formula  symmetry  case  method  remark  result
In2Ga2AlP5  R3m  (11-20) surface, 8.0 Å film  MACE-MPA-0 (machine-learned potential)  -  surface energy 0.60 J/m2
2H-VTe2  P63/mmc  two-dimensional (2D) nanosheet, 4 layers  r2SCAN  doubtful: it includes the strain energy of another functional's geometry  cleavage energy 0.01 J/m2
ferrite (Fe)  -  (001) face, 14.2 Å film  PBEsol  -  density of states within about 0.2 eV of the Fermi level 1.127 states/eV per atom; spin polarisation near the Fermi level -0.43 %; largest spin moment on one atom 2.884 μB
Co2HfSi2  I4/mmm  under -1.5% of biaxial strain in the (001) plane (on the ordered crystal's own axes)  PBE  -  density of states within about 0.4 eV of the Fermi level 0.535 states/eV per atom